[binary-encounter-Bethe (BEB) theory on G0W0 levels//ωB97X-D3(BJ)] gaseous PCl2(OtBu), name: (tert-butoxy)dichlorophosphine (remark: not checked against measurements): total electron ionization cross section at 10 eV = 0.0169 Å², total electron ionization cross section at 12 eV = 0.503 Å², total electron ionization cross section at 15 eV = 2.75 Å², total electron ionization cross section at 20 eV = 7.99 Å², total electron ionization cross section at 30 eV = 15.5 Å², total electron ionization cross section at 50 eV = 21.7 Å²
[binary-encounter-Bethe (BEB) theory on G0W0 levels//ωB97X-D3(BJ)] gaseous SiEtCl, name: chloro(ethyl)silicon (remark: not checked against measurements): total electron ionization cross section at 10 eV = 0.239 Å², total electron ionization cross section at 12 eV = 0.716 Å², total electron ionization cross section at 15 eV = 2.36 Å², total electron ionization cross section at 20 eV = 5.56 Å², total electron ionization cross section at 30 eV = 9.80 Å², total electron ionization cross section at 50 eV = 12.8 Å²
[binary-encounter-Bethe (BEB) theory on Hartree-Fock orbitals with an ωB97M-V threshold] gaseous TiCl3(hmds), name: (bis(trimethylsilyl)amido)trichlorotitanium (remark: not checked against measurements): total electron ionization cross section at 10 eV = 0.0630 Å², total electron ionization cross section at 12 eV = 0.353 Å², total electron ionization cross section at 15 eV = 3.04 Å², total electron ionization cross section at 20 eV = 11.6 Å², total electron ionization cross section at 30 eV = 23.7 Å², total electron ionization cross section at 50 eV = 33.7 Å²
[binary-encounter-Bethe (BEB) theory on G0W0 levels//ωB97X-D3(BJ)] gaseous AsCl2(SMe), name: dichloro(methanethiolato)arsine (remark: not checked against measurements): total electron ionization cross section at 10 eV = 0.0373 Å², total electron ionization cross section at 12 eV = 0.785 Å², total electron ionization cross section at 15 eV = 3.18 Å², total electron ionization cross section at 20 eV = 7.53 Å², total electron ionization cross section at 30 eV = 13.2 Å², total electron ionization cross section at 50 eV = 17.3 Å²